Simulation summary

Calculations on the (100) surface of arsenopyrite-type RhP2 [P21/c] (5.3 Å film) with rev-vdW-DF2 (remark: doubtful: it includes the strain energy of another functional's geometry) yield a surface energy of 1.4 J/m2.
Calculations on NiPtGe2 [P21/m, monoclinic] with TASK yield a density of states within about 0.2 eV of the Fermi level of 0.336 states/eV per atom.
With WC, we obtain for the Ga2IrCr (110) surface [Fm-3m, cubic] (film thickness 10.7 Å) (remark: doubtful: it includes the strain energy of another functional's geometry) a surface energy of 1.3 J/m2.
Calculations on neutral antisite Zr on the Re sublattice (Zr_Re) in ReZrSe4 [P-1, triclinic] (36 atoms per supercell, pure elements as reference) with r2SCAN+D3(BJ) yield a formation energy of -3.5 eV.
With PET-OMat-S (machine-learned potential), we obtain for a neutral Fe vacancy defect (v_Fe) (site 3 of 3) in Fe3Sc [R-3m, rhombohedral] (36-atom simulation cell, Fe-rich chemical potentials) a formation energy of 2.1 eV.
Calculations on the (010) surface of Sr2GeO4 [Fddd] (7.8 Å film) with r2SCAN+D3(BJ)-ATM yield a surface energy of 1.2 J/m2.
Calculations on Os substituting for Fe in FeRh6Pt [P4/mmm] (1 in 4) with DFT-PBEsol yield a lattice constant a of 5.356 Å, a lattice constant c of 3.776 Å, a mean distance from the doped site to its 12 nearest neighbours of 2.657 Å and a change in volume per atom of 0.498 %.
With DFT-PBEsol, we obtain for a neutral Ti vacancy defect (v_Ti) (site 2 of 3) in RuMo4Ti3N8 [Cm, monoclinic] (32 atoms per supercell) a density of states within about 0.4 eV of the Fermi level of 0.351 states/eV per atom.
Calculations on a neutral Zn vacancy defect (v_Zn) (site 2 of 2) in ordered Mg0.5Zn0.5S0.25Te0.75 [Pm, monoclinic] (32 atoms per supercell) with r2SCAN+D3(BJ)-ATM (remark: doubtful: the moment doesn't fit the electron count, so bands are partly filled on this k-mesh) yield a net spin moment of the cell of 1.25 μB and a largest spin moment on one atom of 0.205 μB.
Calculations on IrK2Cl2Br4 [C2/m, monoclinic] with DFT (r2SCAN) yield a volume of 29 Å³/atom.
With DFT-PBEsol, we obtain for the (110) surface of CrMn2Ga [P4/mmm] (4.0 Å film) (remark: doubtful) a work function of 4.8 eV.
Calculations on vanadium replacing Ge in ZnCu2GeTe4 [I-42m, tetragonal] (on 1 of 5 sublattice sites) with r2SCAN+rVV10 (remark: doubtful: the moment doesn't fit the electron count, so bands are partly filled on this k-mesh) yield a net spin moment of the cell of 1.75 μB and a largest spin moment on one atom of 2.096 μB.
With PET-OMAD-S (machine-learned potential), we obtain for a neutral Pt vacancy defect (v_Pt) (site 2 of 4) in Pt7MgCa2P3 [I-4m2, tetragonal] (26 atoms per supercell, pure elements as reference) a formation energy of 1.8 eV.
Calculations on La replacing Ca (La_Ca) in Al3RhCa2 [R-3m, rhombohedral] (on 1 of 8 sublattice sites) with PET-OMat-S (machine-learned potential) yield a substitution energy of -0.3 eV.
With hybrid DFT (HSE06), we obtain for Si replacing As (Si_As) (site 2 of 2) in In7As4Sb3 [R3, rhombohedral] (on 1 of 8 sublattice sites) a substitution energy of 1.8 eV.
Calculations on Mn replacing Ge (Mn_Ge) in magnesium germanium phosphide (MgGeP2) [I-42d, tetragonal] (on 1 of 8 sublattice sites) with r2SCAN+rVV10 yield a net spin moment of the cell of 3 μB and a largest spin moment on one atom of 3.212 μB.
Calculations on Mo replacing Ti (Mo_Ti) in Pt7Ti [C2/m, monoclinic] (on 1 of 4 sublattice sites) with DFT (r2SCAN) yield a density of states within about 0.4 eV of the Fermi level of 0.866 states/eV per atom.
With DFT-PBEsol, we obtain for FeMnGe [Pmmn, orthorhombic] a bulk modulus of 161 GPa.
With hybrid DFT (HSE06), we obtain for Zn6MnMg [Amm2, orthorhombic] a computed band gap of 0.0 eV.
With DFT (LDA), we obtain for the ordered Ca2NCl0.5I0.5 (11-20) surface [R-3m, rhombohedral] (film thickness 3.7 Å) an electron affinity of 1.2 eV.
With hybrid DFT (HSE06), we obtain for a (001) surface slab of In8Mg (approximately 10 Å thick, with Al on the outermost In sites) a work function of 4.1 eV.
With optPBE-vdW, we obtain for double perovskite NbScSr2O6 [P21/c, monoclinic] a computed band gap of 3.2 eV.
With hybrid DFT (HSE06), we obtain for the (001) surface of RbTiSe2 [C2/c] (5.5 Å film) a largest spin moment on one atom of 0.831 μB.
With r2SCAN+SOC, we obtain for ZrPt6Ag [P4/mmm] a formation energy of -0.6 eV/atom.
With DFT (r2SCAN), we obtain for AlCo3Si5 [C2/c, monoclinic] a lattice constant a of 12.01 Å, a lattice constant b of 5.357 Å, a lattice constant c of 7.593 Å, a density of 4.941 g/cm³, a mean distance to the nearest neighbour of 2.302 Å and a β of the conventional cell of 108.7 °.
With r2SCAN+rVV10, we obtain for the NiAs-type barium oxide (11-20) surface [P63/mmc, hexagonal] (film thickness 7.5 Å) a surface energy of 0.7 J/m2.
With DFT (LDA), we obtain for ordered In0.5Ga0.5Sb [P3m1, trigonal] a volume of 31 Å³/atom.
Calculations on SnVTiTaS8 [P2/m, monoclinic] with rev-vdW-DF2 yield a reflectance at 589 nm of 37.64 %, a refractive index at 589 nm of 2.779, an extinction coefficient at 589 nm of 1.883, a refractive index at 193 nm of 1.841 and an extinction coefficient at 193 nm of 1.975.
Calculations on As replacing Al (As_Al) in aluminum diboride (AlB2) [P6/mmm, hexagonal] (on 1 of 18 sublattice sites) with hybrid DFT (HSE06) yield a density of states within about 0.4 eV of the Fermi level of 0.102 states/eV per atom.
With DFT-PBEsol, we obtain for P replacing Se (P_Se) (site 1 of 8) in TlSbSe2 [P1, triclinic] (on 1 of 16 sublattice sites) a substitution energy of 1.4 eV.
Calculations on the Al2PdTi3 (100) surface [Cmmm, orthorhombic] (film thickness 7.6 Å) with DFT-PBEsol yield a work function of 4.1 eV.
With HSE12, we obtain for the (001) surface of Ag3Te2 [P-421m] (20.5 Å film) (remark: doubtful: it includes the strain energy of another functional's geometry) a surface energy of 0.2 J/m2.